When AuIn8Sc2 (space group P4/mmm) is calculated with DFT-HSE06, the formation energy per atom is -0.29 eV atom⁻¹.
We ran rVV10 on C9H4Cl3IO (space group P-1) (under 1.5 GPa pressure) and found that its hole effective mass (harmonic mean over directions) is 2.351 m_e.
We ran DFT-PBEsol on F6InSrV (space group P312) (lattice parameters set to CaInVF6 values) and found that its max. atomic spin moment ms is 1.838 μB.
We ran DFT-PBEsol on Ba2CoSe6Sr (space group Fm-3m) and found that its formation energy per atom is -1.04 eV atom⁻¹.